Calculated properties

## SrLiO2 in P4/mmm, on the lattice of SrAgO2
AM05 results
near-Fermi-level density of states (DOS, window half-width ≈ 0.2 eV): 1.239 states/eV per atom
average Fermi velocity: 1.781 10⁵ m/s
free-carrier plasma energy averaged over all directions: 3.151 eV
in-plane Drude plasma frequency: 3.732 eV
directionally averaged resistivity–mean free path product: 10.95 10⁻¹⁶ Ω m²
(ρλ)_ab: 8.128 10⁻¹⁶ Ω m²